| Crystal | Space group | Method | States at the Fermi level [per eV per atom] |
|---|---|---|---|
| Ag2Br2F | Pnma | DFT (r2SCAN) | 0.67 |
| PaMnFeP2 | I-4m2 | DFT (r2SCAN) | 0.40 |
| Sc5NiIn4 | P4/mmm | DFT (r2SCAN) | 0.53 |
| ZrZn7 | P4/mmm | DFT (r2SCAN) | 0.28 |